DFT results

With LAK on r²SCAN geometries, we obtain for an O atom (bonded to 3 In and 1 Ga; to 3 In without the defect; 3.36 Å from the defect) at interstitial H (charge -1; as a hydroxyl; nearest metals Zn at 2.6 Å, Zn at 2.7 Å, In at 3.0 Å, Ga at 3.5 Å and In at 3.8 Å) in a-InGaZnO4 at a low density of 4.75 g/cm³ (remark: such values missed their lab check; a learned potential made the glass; the structure isn't a minimum in HSE06; metals trap two of the electrons, and in HSE06 such forms are almost never as stable as charge +1; includes a lasting rearrangement of the glass) a quadrupole coupling C_Q of ¹⁷O of 4.34 MHz.
Calculations on an O atom (of a hydroxyl; neighbours Zn at 2.00 Å (which has 5 O), Zn at 2.03 Å (4 O); H at 0.974 Å; 0.97 Å from the defect) at interstitial H (charge -1; as a hydroxyl; nearest metals Zn at 2.4 Å, Zn at 2.4 Å, Zn at 2.7 Å, Zn at 2.9 Å and Ga at 3.3 Å) in amorphous GaZnO_x (Ga/Zn = 1/2) with LAK on r²SCAN geometries (remark: such values missed their lab check; a learned potential made the glass; metals trap two of the electrons, and in HSE06 such forms are almost never as stable as charge +1; includes a lasting rearrangement of the glass) yield a quadrupole coupling C_Q of ¹⁷O of 6.91 MHz and a field-gradient asymmetry η of 0.74.
With HSE06 on r²SCAN geometries, we obtain for an O atom (bonded to 1 In and 3 Zn; 2.97 Å from the defect) at an O vacancy holding one H (charge +1; as H on metal; the missing O was bonded to 2 In and 2 Zn; nearest metals Zn at 1.8 Å, In at 2.2 Å, In at 2.2 Å, Zn at 2.9 Å and Zn at 3.5 Å) in non-crystalline In–Ga–Zn oxide with [In]:[Ga]:[Zn] = 5:1:3 (remark: such values missed their lab check; a learned potential made the glass) a quadrupole coupling C_Q of ¹⁷O of 3.64 MHz.
Calculations on an O atom (bonded to 2 In and 1 Ga; 3.40 Å from the defect) at interstitial H (charge +1; as a hydroxyl; nearest metals In at 2.7 Å, In at 2.7 Å, In at 2.8 Å, Ga at 3.0 Å and Ga at 3.4 Å) in amorphous InGaO_x (In/Ga = 1/1) with HSE06 on r²SCAN geometries (remark: such values missed their lab check; a learned potential made the glass) yield a quadrupole coupling C_Q of ¹⁷O of 5.92 MHz.
Calculations on an O atom (neighbours In at 2.17 Å (which has 6 O), In at 2.19 Å (6 O), In at 2.35 Å (6 O), In at 2.40 Å (5 O); 3.86 Å from the defect) at an O vacancy (charge 0; the missing O was bonded to 4 In; nearest metals In at 1.8 Å, In at 2.0 Å, In at 2.4 Å, In at 2.7 Å and In at 3.6 Å) in non-crystalline In–Ga–Zn oxide with [In]:[Ga]:[Zn] = 4:1:1 with LAK on r²SCAN geometries (remark: such values missed their lab check; a learned potential made the glass; it may ionize in a larger cell) yield a quadrupole coupling C_Q of ¹⁷O of 2.09 MHz and a field-gradient asymmetry η of 0.79.
With HSE06 on r²SCAN geometries, we obtain for an O atom (bonded to 1 In and 3 Zn; 2.74 Å from the defect) at interstitial H (charge -1; as H on metal; nearest metals Zn at 1.6 Å, In at 2.2 Å, Zn at 2.4 Å, In at 3.1 Å and Zn at 3.1 Å) in amorphous InZnO_x (In/Zn = 1/2) (remark: such values missed their lab check; a learned potential made the glass; usually not the lowest form at this charge) a quadrupole coupling C_Q of ¹⁷O of -2.69 MHz.
Calculations on an O atom (bonded to 2 Ga and 2 Zn; 2.82 Å from the defect) at an O vacancy with one H 2.8 Å away (charge -1; as H on metal; the missing O was bonded to 1 Ga and 2 Zn; the metals nearest to the vacant site are Zn at 1.5 Å, Ga at 1.6 Å, Zn at 1.9 Å, Zn at 3.2 Å and Zn at 3.5 Å) in amorphous GaZnO_x (Ga/Zn = 1/5) with r²SCAN (remark: such values missed their lab check; a learned potential made the glass; metals trap two of the electrons, and in HSE06 such forms are almost never as stable as charge +1) yield a quadrupole coupling C_Q of ¹⁷O of 3.80 MHz and a field-gradient asymmetry η of 0.75.
Calculations on an O atom (bonded to 3 In; to 4 In without the defect; 2.35 Å from the defect) at an O vacancy (charge +2; the missing O was bonded to 3 In; nearest metals In at 2.0 Å, In at 2.5 Å, In at 3.4 Å, In at 3.5 Å and In at 3.7 Å) in amorphous InZnO_x (In/Zn = 2/1) with HSE06 on r²SCAN geometries (remark: such values missed their lab check; a learned potential made the glass) yield a quadrupole coupling C_Q of ¹⁷O of 5.48 MHz.
Calculations on an O atom (bonded to 2 In and 2 Ga; 3.20 Å from the defect) at an O vacancy holding two H (charge 0; as two H on metals; the missing O was bonded to 2 In and 2 Ga; nearest metals In at 1.9 Å, Ga at 2.1 Å, In at 2.1 Å, Ga at 2.9 Å and Ga at 3.4 Å) in amorphous InGaO_x (In/Ga = 2/1) with r²SCAN (remark: such values missed their lab check; a learned potential made the glass; includes a lasting rearrangement of the glass) yield a quadrupole coupling C_Q of ¹⁷O of -2.93 MHz and a field-gradient asymmetry η of 0.63.
With r²SCAN, we obtain for an O atom (bonded to 1 In and 2 Ga; 2.43 Å from the defect) at an O vacancy holding one H (charge +1; as H on metal; the missing O was bonded to 1 In and 3 Ga; nearest metals Ga at 1.9 Å, Ga at 1.9 Å, Ga at 2.2 Å, In at 2.3 Å and Ga at 3.4 Å) in amorphous InGaO_x (In/Ga = 1/2) (remark: such values missed their lab check; a learned potential made the glass) a quadrupole coupling C_Q of ¹⁷O of 5.52 MHz and a field-gradient asymmetry η of 0.22.
Calculations on an O atom (bonded to 1 In, 1 Ga and 2 Zn; 3.82 Å from the defect) at an O vacancy (charge 0; the missing O was bonded to 2 In, 1 Ga and 1 Zn; nearest metals In at 1.8 Å, Zn at 1.9 Å, In at 2.3 Å, Zn at 3.2 Å and Ga at 3.2 Å) in non-crystalline In–Ga–Zn oxide with [In]:[Ga]:[Zn] = 1:3:2 with HSE06 on r²SCAN geometries (remark: such values missed their lab check; a learned potential made the glass; includes a lasting rearrangement of the glass) yield a quadrupole coupling C_Q of ¹⁷O of -2.40 MHz.
Calculations on an O atom (bonded to 3 Ga; to 4 Ga without the defect; 2.95 Å from the defect) at an O vacancy (charge +2; the missing O was bonded to 3 Ga; nearest metals Ga at 2.3 Å, Ga at 2.3 Å, Ga at 2.9 Å, Ga at 3.0 Å and Zn at 3.3 Å) in amorphous GaZnO_x (Ga/Zn = 5/1) with r²SCAN (remark: such values missed their lab check; a learned potential made the glass; includes a lasting rearrangement of the glass) yield a quadrupole coupling C_Q of ¹⁷O of 5.54 MHz and a field-gradient asymmetry η of 0.59.
With HSE06 on r²SCAN geometries, we obtain for an O atom (bonded to 2 Ga and 1 Zn; 2.88 Å from the defect) at an O vacancy (charge +2; the missing O was bonded to 3 Ga; nearest metals Ga at 1.7 Å, Ga at 1.9 Å, Ga at 2.5 Å, Ga at 3.3 Å and Zn at 3.3 Å) in amorphous GaZnO_x (Ga/Zn = 2/1) (remark: such values missed their lab check; a learned potential made the glass; includes a lasting rearrangement of the glass) a quadrupole coupling C_Q of ¹⁷O of 4.89 MHz.
Calculations on an O atom (bonded to 4 Zn; 3.35 Å from the defect) at interstitial H (charge +1; as a hydroxyl; nearest metals Zn at 2.4 Å, Zn at 2.5 Å, In at 2.6 Å, In at 2.9 Å and Zn at 2.9 Å) in amorphous InZnO_x (In/Zn = 1/3) with HSE06 on r²SCAN geometries (remark: such values missed their lab check; a learned potential made the glass; includes a lasting rearrangement of the glass) yield a quadrupole coupling C_Q of ¹⁷O of 2.90 MHz.
Calculations on an O atom (bonded to 1 In and 3 Zn; 3.30 Å from the defect) at an O vacancy with one H 2.4 Å away (charge -1; as H on metal; the missing O was bonded to 1 In and 2 Zn; the metals nearest to the vacant site are Zn at 1.5 Å, Zn at 1.6 Å, In at 2.4 Å, Zn at 2.8 Å and Zn at 2.9 Å) in non-crystalline In–Ga–Zn oxide with [In]:[Ga]:[Zn] = 5:1:6 with HSE06 on r²SCAN geometries (remark: such values missed their lab check; a learned potential made the glass; it may ionize in a larger cell; metals trap two of the electrons, and in HSE06 such forms are almost never as stable as charge +1) yield a quadrupole coupling C_Q of ¹⁷O of 1.85 MHz.
Calculations on an O atom (bonded to 2 In, 1 Ga and 1 Zn; 2.80 Å from the defect) at an O vacancy with one H 2.2 Å away (charge -1; as H on metal; the missing O was bonded to 1 In and 2 Ga; the metals nearest to the vacant site are Ga at 1.0 Å, Ga at 1.8 Å, In at 2.7 Å, In at 3.0 Å and Zn at 3.4 Å) in non-crystalline In–Ga–Zn oxide with [In]:[Ga]:[Zn] = 2:1:1 with LAK on r²SCAN geometries (remark: such values missed their lab check; a learned potential made the glass; metals trap two of the electrons, and in HSE06 such forms are almost never as stable as charge +1; the sign means little, as η is near 1) yield a quadrupole coupling C_Q of ¹⁷O of -3.23 MHz.
Calculations on an O atom (bonded to 2 In, 1 Ga and 1 Zn at 1.94 to 2.27 Å) in non-crystalline In–Ga–Zn oxide with [In]:[Ga]:[Zn] = 3:1:1 (defect-free, quenched sample 7) with LAK on r²SCAN geometries (remark: such values missed their lab check; a learned potential made the glass; the sign means little, as η is near 1) yield a quadrupole coupling C_Q of ¹⁷O of 1.85 MHz.
Calculations on an O atom (of a hydroxyl; neighbours In at 2.16 Å (which has 6 O), In at 2.25 Å (5 O); H at 0.981 Å; 0.98 Å from the defect) at interstitial H (charge +1; as a hydroxyl; nearest metals In at 2.6 Å, In at 2.6 Å, In at 2.6 Å, In at 2.8 Å and In at 3.4 Å) in amorphous InZnO_x (In/Zn = 5/1) with r²SCAN (remark: such values missed their lab check; a learned potential made the glass) yield a quadrupole coupling C_Q of ¹⁷O of -5.30 MHz and a field-gradient asymmetry η of 0.78.
Calculations on an O atom (bonded to 1 Ga and 2 Zn; 3.93 Å from the defect) at an O vacancy (charge +2; the missing O was bonded to 2 Ga and 1 Zn; nearest metals Ga at 2.0 Å, Ga at 2.1 Å, Zn at 2.1 Å, Ga at 2.2 Å and Ga at 3.2 Å) in amorphous GaZnO_x (Ga/Zn = 1/1) with r²SCAN (remark: such values missed their lab check; a learned potential made the glass; includes a lasting rearrangement of the glass) yield a quadrupole coupling C_Q of ¹⁷O of 5.54 MHz and a field-gradient asymmetry η of 0.37.
Calculations on an O atom (bonded to 2 In and 1 Ga; 3.17 Å from the defect) at an O vacancy (charge +2; the missing O was bonded to 1 In and 2 Ga; nearest metals In at 2.2 Å, Ga at 2.4 Å, Ga at 3.2 Å, In at 3.7 Å and Ga at 3.8 Å) in amorphous In-Ga-Zn oxide (In:Ga:Zn = 3:2:1) with HSE06 on r²SCAN geometries (remark: such values missed their lab check; a learned potential made the glass) yield a quadrupole coupling C_Q of ¹⁷O of 5.08 MHz.
With r²SCAN, we obtain for an O atom (bonded to 1 In, 1 Ga and 1 Zn; 2.76 Å from the defect) at an O vacancy holding two H (charge 0; as two H on metals; the missing O was bonded to 1 In, 1 Ga and 2 Zn; nearest metals Ga at 1.6 Å, Zn at 1.9 Å, In at 2.5 Å, Zn at 2.7 Å and Zn at 3.4 Å) in non-crystalline In–Ga–Zn oxide with [In]:[Ga]:[Zn] = 4:2:3 (remark: such values missed their lab check; a learned potential made the glass) a quadrupole coupling C_Q of ¹⁷O of 6.18 MHz and a field-gradient asymmetry η of 0.25.
With r²SCAN with semicore states, we obtain for an O atom (bonded to 4 In at 2.12 to 2.29 Å) in amorphous InGaO_x (In/Ga = 3/1) (defect-free, quenched sample 8) (remark: such values missed their lab check; a learned potential made the glass) a quadrupole coupling C_Q of ¹⁷O of 2.47 MHz.
Calculations on an O atom (bonded to 2 Ga and 2 Zn; to 1 In, 1 Ga and 1 Zn without the defect; 2.92 Å from the defect) at an O vacancy (charge +2; the missing O was bonded to 1 Ga and 2 Zn; nearest metals Zn at 2.0 Å, Ga at 2.4 Å, Zn at 2.7 Å, Zn at 2.8 Å and Ga at 3.3 Å) in non-crystalline In–Ga–Zn oxide with [In]:[Ga]:[Zn] = 2:1:3 with r²SCAN (remark: such values missed their lab check; a learned potential made the glass; includes a lasting rearrangement of the glass; the sign means little, as η is near 1) yield a quadrupole coupling C_Q of ¹⁷O of 2.53 MHz and a field-gradient asymmetry η of 0.94.
With r²SCAN, we obtain for an O atom (bonded to 3 Ga; 3.32 Å from the defect) at an O vacancy holding two H (charge 0; as two H on metals; the missing O was bonded to 3 Ga; nearest metals Ga at 1.8 Å, Ga at 1.9 Å, Ga at 2.0 Å, Ga at 2.8 Å and Ga at 3.2 Å) in non-crystalline Ga2O3 (remark: such values missed their lab check; a learned potential made the glass) a quadrupole coupling C_Q of ¹⁷O of 5.39 MHz and a field-gradient asymmetry η of 0.16.
With LAK on r²SCAN geometries, we obtain for an O atom (bonded to 2 Ga and 1 Zn; to 2 Ga and 2 Zn without the defect; 3.09 Å from the defect) at interstitial H (charge -1; as H on metal; nearest metals Zn at 1.6 Å, Zn at 1.8 Å, Ga at 2.5 Å, Zn at 3.1 Å and Zn at 3.3 Å) in non-crystalline In–Ga–Zn oxide with [In]:[Ga]:[Zn] = 1:3:6 (remark: such values missed their lab check; a learned potential made the glass; usually not the lowest form at this charge) a quadrupole coupling C_Q of ¹⁷O of -2.85 MHz.
Calculations on an O atom (bonded to 2 Ga; 2.90 Å from the defect) at an O vacancy holding one H (charge -1; as H on metal; the missing O was bonded to 1 In and 2 Ga; nearest metals Ga at 1.4 Å, Ga at 1.6 Å, In at 2.4 Å, Ga at 2.9 Å and Ga at 3.4 Å) in amorphous InGaO_x (In/Ga = 1/5) with LAK on r²SCAN geometries (remark: such values missed their lab check; a learned potential made the glass; metals trap two of the electrons, and in HSE06 such forms are almost never as stable as charge +1) yield a quadrupole coupling C_Q of ¹⁷O of 3.88 MHz.
Calculations on an O atom (bonded to 1 In and 3 Ga at 1.87 to 2.60 Å) in non-crystalline In–Ga–Zn oxide with [In]:[Ga]:[Zn] = 1:4:1 (defect-free, quenched sample 4) with r²SCAN with semicore states (remark: such values missed their lab check; a learned potential made the glass) yield a quadrupole coupling C_Q of ¹⁷O of 2.95 MHz.
With r²SCAN, we obtain for an O atom (bonded to 1 In and 2 Ga; 2.72 Å from the defect) at an O vacancy (charge +2; the missing O was bonded to 2 Ga and 1 Zn; nearest metals Ga at 1.7 Å, Ga at 2.3 Å, Zn at 2.5 Å, Ga at 3.4 Å and Zn at 3.7 Å) in non-crystalline In–Ga–Zn oxide with [In]:[Ga]:[Zn] = 2:3:1 (remark: such values missed their lab check; a learned potential made the glass; includes a lasting rearrangement of the glass) a quadrupole coupling C_Q of ¹⁷O of 3.99 MHz and a field-gradient asymmetry η of 0.66.
Calculations on an O atom (bonded to 3 In; 3.11 Å from the defect) at an O vacancy holding two H (charge 0; as two H on metals; the missing O was bonded to 3 In and 1 Zn; nearest metals Zn at 1.9 Å, In at 2.1 Å, In at 2.2 Å, In at 2.8 Å and In at 3.0 Å) in amorphous InZnO_x (In/Zn = 1/1) with HSE06 on r²SCAN geometries (remark: such values missed their lab check; a learned potential made the glass) yield a quadrupole coupling C_Q of ¹⁷O of 5.90 MHz.
Calculations on an O atom (bonded to 5 In; 2.58 Å from the defect) at an O vacancy holding two H (charge 0; as two H on metals; the missing O was bonded to 3 In; nearest metals In at 2.2 Å, In at 2.3 Å, In at 2.4 Å, In at 3.2 Å and In at 3.2 Å) in amorphous In2O3 with LAK on r²SCAN geometries (remark: such values missed their lab check; a learned potential made the glass) yield a quadrupole coupling C_Q of ¹⁷O of 0.98 MHz.
Calculations on an O atom (bonded to 2 In, 1 Ga and 1 Zn; 3.39 Å from the defect) at an O vacancy with one H 3.2 Å away (charge -1; as H on metal; the missing O was bonded to 1 In, 1 Ga and 2 Zn; the metals nearest to the vacant site are Ga at 1.5 Å, In at 1.9 Å, Zn at 2.2 Å, In at 3.0 Å and In at 3.6 Å) in non-crystalline In–Ga–Zn oxide with [In]:[Ga]:[Zn] = 2:1:2 with LAK on r²SCAN geometries (remark: such values missed their lab check; a learned potential made the glass; metals trap two of the electrons, and in HSE06 such forms are almost never as stable as charge +1) yield a quadrupole coupling C_Q of ¹⁷O of -1.47 MHz.
Calculations on an O atom (bonded to 1 In and 2 Ga; 3.41 Å from the defect) at interstitial H (charge -1; as H on metal; nearest metals Ga at 1.6 Å, Zn at 2.1 Å, In at 2.8 Å, Zn at 3.0 Å and Zn at 3.2 Å) in non-crystalline In–Ga–Zn oxide with [In]:[Ga]:[Zn] = 1:2:1 with LAK on r²SCAN geometries (remark: such values missed their lab check; a learned potential made the glass; usually not the lowest form at this charge) yield a quadrupole coupling C_Q of ¹⁷O of 5.43 MHz.